Simulation summary

Within HSE06 on r2SCAN+rVV10 geometries, a free-standing (110) slab of monoclinic (P21/c) Hf0.5Zr0.5O2 with 8 cation layers (Hf and Zr in alternate planes, with 1 × (O replaced by NH) on each face per 38 Å² cell) (remark: not checked against measurements; sensitive to the arrangement of H; the k-mesh can miss a band edge) is found to have a bulk-based electron affinity of the surface with the higher vacuum level of 1.12 eV and an electron affinity measured from the bulk EC to the lower of the two surface vacuum levels of 1.08 eV.